First-principles data

[vdW-DF-C09] Sn2TiO4 [P42/mbc], Ca substituting for Sn, 1 in 8 (remark: doubtful: it includes the strain energy of another functional's geometry): substitution energy E_sub = -3.6 eV